Calculations on Na$_2$CuSnCl$_6$ (R3) (at a pressure of 2 GPa) with DFT-r2SCAN yield a change in volume of -4.995 %.
With vdW-DF2, we obtain for Sr$_3$SnS (Pm$\bar{3}$m) a shear modulus (Hill average) of 19.16 GPa, a Young's modulus (Hill average) of 47.25 GPa, an elastic constant C11 of 74.08 GPa, an elastic constant C12 of 7.20 GPa, an elastic constant C44 of 12.96 GPa and a Poisson's ratio (Hill average) of 0.233.
Calculations on SrB2PtO6 (R-3) (-1.2% biaxial strain in the (0001) plane) with DFT-r2SCAN yield a mean electron mass of 2.33 m_e.
Calculations on MnGe (P6/mmm) (spins ferromagnetic) with DFT (LDA) yield a net moment of 0.93 μB/atom. Experiment gives MnGe (B20, P213) a saturation moment per atom of 0.95 μB (in a saturating field, 5 K, approximate; field-induced technical saturation above about 13 T, helimagnet, magnetization curves).
Calculations on YTiBr$_6$ (Fm$\bar{3}$m) with DFT-r2SCAN yield a density of 3.353 g/cm³, a mean distance to the nearest neighbour of 2.596 Å, a lattice constant a of 10.69 Å and a mean distance from the Br site to its 2 nearest neighbours of 2.672 Å.
With DFT-PBEsol, we obtain for Cs$_2$SrCdSb$_2$ (P$\bar{4}$m2) (remark: doubtful) a static permittivity of 15.0.
Calculations on hcp argon with rVV10 (remark: doubtful) yield a hole mass (harmonic mean over directions) of 2.470 m_e.
Calculations on ordered Cd$_{0.25}$Hg$_{0.75}$S$_{0.25}$Te$_{0.75}$ (Amm2) (biaxial ε$_∥$ = -1%, (001) plane) with MACE-MPA-0 (machine-learned potential) yield an energy relative to the unstrained cell of 0.803 meV/atom and a mean in-plane stress, positive in tension of -0.376 GPa.